First-principles data

With r2SCAN+rVV10, we obtain for the reaction SiHCl3(g) → SiCl3* + H* (dissociative adsorption) at two neighbouring rebonded atoms at a step's foot (bare Si and bare Si) on clean Si(001)-2×1 with rebonded SB steps (4.73 nm² cell) (remark: a structure isn't fully relaxed; the steps were kept buckled, though a level form with spins is lower in some methods) a TS distance between the two Si atoms that become bonded of 2.97 angstrom, a d(H–Si) at the TS (bond formed) of 2.20 angstrom, a TS bond length of the Si–H bond that is cleaved of 1.54 angstrom and a lower bound on ν<sub>imag</sub> at the transition state of 167 1/cm.